single Ag atom adsorbed at the B step edge (triangular microfacet) of Hf(0001) by PBEsol → distance to the nearest Hf atom (at the step's foot) 2.81 Å, magnitude of its Hirshfeld spin moment (at the step's foot) 0.00 μB